At the DFT (PBEsol) level, GaP (at 2 GPa) shows a length of lattice vector a of 5.399 Å, a D_calc of 4.251 g/cm^3, a nearest-neighbor distance averaged over all atoms of 2.338 Å, a minimum first-shell coordination distance d_min of Ga of 2.338 Å, a longest Ga–X distance (X = first-shell neighbor) of 2.338 Å and a relative change in volume ΔV/V_0 of -2.213 %. In experiments on GaP (F-43m) at ambient pressure, the density is 4.13 g/cm³ (theoretical density). In experiments on GaP (zincblende, F-43m) at ambient pressure, a = 5.451 Å (300 K). According to DFT (PBEsol), AuAg2In (P3m1) has a length of lattice vector a of 2.993 Å, a unit-cell edge length c of 9.341 Å, a D_calc of 12.08 g/cm^3 and a nearest-neighbor distance averaged over all atoms of 2.879 Å. According to DFT (PBEsol), rock-salt HfC (Fm-3m) (at 8 GPa) has a length of lattice vector a of 4.560 Å, a D_calc of 13.34 g/cm^3, a nearest-neighbor distance averaged over all atoms of 2.280 Å, a minimum first-shell coordination distance d_min of C of 2.280 Å, a longest C–X distance (X = first-shell neighbor) of 2.280 Å and a relative change in volume ΔV/V_0 of -2.992 %. In the lab, HfC (Fm-3m) at ambient pressure shows a density of 12.6 g/cm³ (298 K). In the lab, HfC (fcc, Fm-3m) at ambient pressure shows a = 4.638 Å. At the r2SCAN meta-GGA level, TaInS2 (P-6m2) shows a length of lattice vector a of 3.309 Å, a unit-cell edge length c of 8.820 Å, a D_calc of 7.146 g/cm^3 and a nearest-neighbor distance averaged over all atoms of 2.562 Å.